{"formula": "amorphous In-Ga-Zn oxide (In:Ga:Zn = 1:3:2)", "case": "Ga atom (bonded to 4 O; 2.53 Å from the defect) at an O vacancy (charge +2; the missing O was bonded to 1 In, 1 Ga and 1 Zn; nearest metals In at 2.2 Å, Ga at 2.5 Å, Zn at 2.7 Å, Zn at 3.0 Å and Ga at 3.8 Å)", "xc": "DFT-r2SCAN", "remark": "not checked against measurements; a learned potential made the glass; includes a lasting rearrangement of the glass; without the cell's charged background, about 0.2 eV higher per unit of positive charge; with the core hole its sign may differ", "initial-state contribution to the Ga 1s binding energy shift from the average over Ga atoms in the defect-free film [eV]": 0.57, "initial-state contribution to the Ga 1s binding energy shift, referenced to the same atom with no defect present [eV]": 0.33}